## calcium and molybdenum co-doped ZrO₂, monoclinic P21/c polymorph, 3.12% and 3.12% of cation sites respectively, zero external stress, random alloy modelled by one Zr₃₀CaMoO₆₄ SQS
GGA-PBEsol results
one third of the trace of the static dielectric tensor at fixed strain: 21.5
lowest principal static κ at fixed strain: 17.4
ε2^S (static, ε1^S ≤ ε2^S ≤ ε3^S, principal values): 22.5
highest principal static relative permittivity at constant strain: 24.5

## clean surface of InGaZnO₄ in the amorphous phase, C atom (bonded to 3 H and C; 0.7 Å above the adsorbate-free surface's top heavy atom) of intact adsorbed AlEt3, surface coverage 0.86 nm⁻²
HSE06 ΔSCF on r2SCAN+rVV10 geometries results
remark: its lab check passed, but had no case like this; one small patch, and a learned potential made the glass; at best metastable, as a reacted form is lower
C 1s binding energy (referenced to the vacuum level of the adsorbate-free surface, calibrated to one measured line): 291.08 eV